First-principles data

Formula  Symmetry  System  Functional  Remark  Result
clean W(110)  -  C atom (in C2H6Ga; bonded to 3 H and Ga, and to W of the surface) of the adsorbed product of the step GaMe3 → GaMe2* + Me*, coverage 0.88 per nm²  PBEsol ΔSCF on r2SCAN+rVV10 geometries  its lab check passed, but had no case like this; the product may have lower forms  C 1s core-level binding energy relative to EF (calibrated against one experimental peak) 283.50 eV
cristobalite-like GeSe2  No. 122  Co_Ge defect, in the growth that favours it most, with chemical potentials relative to the elements of -0.5 eV for Co and -0.27 eV for Ge  r2SCAN+rVV10 with HSE06 band edges  not checked against measurements  defect formation energy of the +1 charge state for EF at the valence band edge 1.37 eV; defect formation energy of the 0 charge state for EF at the valence band edge 1.59 eV; defect formation energy of the -1 charge state for EF at the valence band edge 2.40 eV; defect formation energy of the -2 charge state for EF at the valence band edge 3.91 eV; defect formation energy of the -3 charge state for EF at the valence band edge 6.66 eV; defect formation enthalpy with the Fermi energy at midgap 1.21 eV
ordered Mg0.25Zn0.75Se  No. 215  Zr_Zn defect, an ordered alloy  HSE06  -  shortest Zr–Se bond length, q = +2 2.54 Å; Δr(Zr) from the lattice site, q = +2 0.01 Å; shortest Zr–Se bond length, q = +1 2.60 Å; Δr(Zr) from the lattice site, q = +1 0.01 Å; shortest Zr–Se bond length, q = 0 2.66 Å; Δr(Zr) from the lattice site, q = 0 0.02 Å
clean Ir(111)  -  band of the wag of CH2 bonded to two C (2 modes per cell) at the reacting site after the step Ru(EtCp)2 → C14H17Ru* + H* (Ru(EtCp)2 dissociates at a C-H bond of an ethyl's CH3), 1.0 nm² cell  rev-vdW-DF2  such values missed their lab check in r2SCAN+rVV10; the product may have lower forms  intensity-weighted centroid of the harmonic frequencies 1276 1/cm
underdense amorphous InGaZnO4 of density 5.53 g/cm³  -  H atom (neighbours Zn at 1.59 Å (which has 2 O), Zn at 1.94 Å (2 O); nearest O at 2.79 and 2.85 Å) at an O vacancy holding one H (charge -1; as H on metal; the missing O was bonded to 1 Ga and 2 Zn; nearest metals Zn at 1.2 Å, Zn at 1.8 Å, Ga at 1.9 Å, Zn at 3.3 Å and Ga at 3.8 Å)  HSE06 on r2SCAN geometries  such values missed their lab check, which had only other elements; a learned potential made the glass; it may ionize in a larger cell; metals trap two of the electrons, and in HSE06 such forms are almost never as stable as charge +1  ²H C_Q 0.052 MHz; quadrupolar asymmetry parameter ηQ 0.47
pre-reaction complex of the gas-phase ligand exchange TaH3(CH3O)2 + BH3 → TaH4(CH3O) + BH2OCH3  -  singlet  ωB97X-D3(BJ)  -  B-O internuclear distance for the bond formed in going from reactants to products 3.23 Å; B-O MBO (bond formed on reaction) 0.00
Si3H8* + F* → SiH3SiH2SiH2* + HF* step on Si-terminated Mo3Si(110) bearing a F precoverage of 14.8 atoms per nm²  -  1.35 nm² cell  r2SCAN+rVV10//rev-vdW-DF2  the same calculation in rev-vdW-DF2 missed its lab check on clean surfaces' barriers; the layer has a lower arrangement that the search missed; the barrier may be too high, as the path starts above the reactants' lowest state; the surface itself rearranges; the layer rearranges into a higher form than its reference, and a lower one may exist; may include a further rebuilding of the surface; it binds differently on the clean surface  ETS(covered) − ETS(clean), both relative to the gas phase 2.66 eV
a shorted capacitor of polar (Pca21) Hf0.5Zr0.5O2 (111) between Ir(111) electrodes  -  6 cation planes thick, ordered alloy, fcc Ir strained to fit the film, abrupt single-domain model, polarization counted from cubic fluorite, with 1 O removed for each outermost cation at its top interface, polarized toward the top interface  r2SCAN+rVV10  not checked against measurements  out-of-plane polarisation at the film centre normalised to the bulk value 74 %